{"compound": "β-Si3N4(0001) with 6.0 NH2 and 6.0 NH per nm²", "system": "reaction N-SiH2I* + H → N-SiHI* + H2 (hydrogen abstraction by a radical; following N-H* + SiH2I2 → N-SiH2I* + HI; the grafted Si is bonded to one NH of the surface), 1.50 nm² cell", "method": "HSE06-D3(BJ)//r²SCAN+rVV10 with a CCSD(T) cluster correction", "remark": "not checked against measurements; no other adsorption site was searched", "adsorption energy before reaction (negative if bound) [eV]": 0.01}
{"compound": "wurtzite GaN with Ca on 16.7% of the cation sites and Hf on 16.7% of the cation sites", "system": "stress-free, one quasi-random Ga32Ca8Hf8N48 cell, single domain", "method": "DFT (r2SCAN)", "remark": "the same calculation in r2SCAN+rVV10 missed its lab check", "piezoelectric constant d33 [pm/V]": 10.3, "piezoelectric constant d31 [pm/V]": -4.6, "piezoelectric constant d15 [pm/V]": -4.1, "piezoelectric constant d33,f of a clamped film (along c) [pm/V]": 5.85}
{"compound": "pristine Ru(0001)", "system": "TaCl5 adsorbed, simulation cell cross-section 1.01 nm²", "method": "r²SCAN+rVV10", "shortest distance from the molecule's Ta to the surface's Ru [Å]": 2.49, "shortest distance from the molecule's Cl to the surface's Ru [Å]": 2.43, "elongation of the molecule's most stretched Ta-Cl bond on adsorption [%]": 15, "net Bader charge of the adsorbed molecule [e]": -0.68}
{"compound": "4H-carborundum", "system": "nickel on the carbon site, 2a site, CN = 4 (Si), d_avg = 1.89 Å", "method": "hybrid DFT (HSE06)", "remark": "less sure for a partly filled d or f shell; the host's gap may be too narrow; this method missed its lab check", "transition level above valence band (+2/+1) [eV]": 1.66, "transition level below conduction band (+2/+1) [eV]": 1.47, "transition level above valence band (+1/0) [eV]": 1.90, "transition level below conduction band (+1/0) [eV]": 1.24, "transition level above valence band (0/-1) [eV]": 2.73, "transition level below conduction band (0/-1) [eV]": 0.41}
{"compound": "production of NH2⁻ plus AlF(NH2) by dissociative attachment of a free electron to vapor-phase AlF(NH2)2", "method": "B2GP-PLYP-D3(BJ)//ωB97X-D3(BJ)", "remark": "not checked against measurements", "thermochemical threshold energy at 0 K [eV]": 3.91}
{"compound": "indium gallium zinc oxide", "space_group": "P2/m", "system": "tungsten–vacancy complex (W_In–V_Ga), ordered cation sublattice, most stable configuration taken separately for each charge state", "method": "DD-r²SCAN", "remark": "the supercell may bias an open shell's anisotropy; not checked against measurements", "slope of the formation energy with tensile biaxial strain in the (001) plane (charge +1, Fermi level at the valence band top) [meV/%]": 28, "slope of the formation energy with tensile strain under uniaxial stress along [100] (charge +1, Fermi level at the valence band top) [meV/%]": 5}
{"compound": "a-TiO2 (4.1 OH/nm²)", "system": "TiCl4 adsorbed on a full inhibitor layer of bis(dimethylamino)dimethylsilane (bound by SiMe2(NMe2)2 + H* → SiC4H12N* + C2H7N; 2.0 per nm²), simulation cell cross-section 1.46 nm²", "method": "r²SCAN+rVV10", "remark": "not checked against measurements; one patch of a glass that a learned potential made", "molecular adsorption energy (negative if bound) [eV]": -0.58}
{"compound": "H interstitial in amorphous In-Ga-O (In:Ga = 3:1)", "system": "180-atom model no. 8", "method": "DFT (r2SCAN)", "remark": "a learned potential made the glass; not checked against measurements; the RPA puts such levels lower in energy", "transition level below conduction band (+1/-1, between each charge's most stable site, counting only the hydride at -1) [eV]": -1.57}
{"compound": "FeSi-type RuSi", "space_group": "P213", "system": "interstitial Mo", "method": "DFT (r2SCAN)", "remark": "the spin is unsure; a lower state may be missing", "unpaired electrons (charge +3)": 1, "unpaired electrons (charge +2)": 0.0, "local moment on the Mo atom (charge +3, in its PAW sphere) [μB]": 0.05}
{"compound": "neutral Si–O bond hydrolysis in Si(OSiH3)3–OSiH3 (SiO2 cluster model) in water", "system": "neat H₂O, associative path, 3 added explicit H₂O", "method": "r²SCAN-D4/SMD//B3LYP-D4", "remark": "this method missed its lab check", "Gibbs energy barrier at 25 °C (largest rise from the reactants or any minimum reached first) [kJ/mol]": 79.2, "log10 of the Eyring rate per bond in s⁻¹ (25 °C, in pure water)": -1.1}
{"compound": "CH2CH2OH* dissociation to CHCH2OH* + H* at the (111) surface of iridium", "method": "harmonic transition-state theory on rev-vdW-DF2", "remark": "this method missed its lab check on barriers", "log10 of the forward rate constant in s⁻¹ (200 °C)": 9.4, "log10 of the forward rate constant in s⁻¹ (300 °C)": 10.0, "log10 of the forward rate constant in s⁻¹ (400 °C)": 10.5, "log10 of the backward rate constant in s⁻¹ (300 °C, per site at unit coverages)": 7.7}
{"compound": "Ti substituting for Si at the coincidence interface of C54 TiSi2(001) with Ti-terminated TiN(111)", "system": "1 antisite/1.38 nm², supercell matching 7:19 surface cells, rotation θ = 4.2°, ε(TiN) = -3.1%, -3.6%, with a < b < c", "method": "DFT (r2SCAN)", "remark": "not checked against measurements; an idealized interface, with no sites tried inside the TiN; a lower, rearranged form isn't counted; may not be fully relaxed; the host has moments that may be an artifact; the interface was relaxed in a higher electronic state", "segregation energy from a substitutional site in bulk TiSi2 (negative if bound) (most stable site) [eV]": -0.76}